Computed values

When the cleavage of the Ti–O bond by HCl in water for the Ti(OH)3-OTi(OH)3 cluster model of TiO2 (explicit solvation by 3 extra waters, 1 molar etchant in preassociated form, bond from metal to entering group formed first) is calculated with ωB97M-V/SMD//B3LYP-D4 (remark: this method missed its lab check; includes the metal's uptake of water; the metal may hold too few waters; forms with a further bridge, which can be much lower, were left out), the E_elec(RC) rel. to isolated reactants is -99.5 kJ/mol, the relative electronic energy of TS1 (Ti–Cl bond forming, separated reactants = 0) is -84.4 kJ/mol, the electronic energy change from the separated reactants to the first intermediate (metal bearing a new group other than water, bond still intact) is -83.6 kJ/mol, the electronic energy change from the isolated reactants to transition state 2 (hydrogen transfer) is -40.8 kJ/mol, the ΔE_elec (separated reactants → Int2, bond intact, new metal-bound group other than H2O) is -86.2 kJ/mol and the third-step (Ti–O bond scission) transition-state electronic energy relative to the reactants at infinite separation is -37.6 kJ/mol.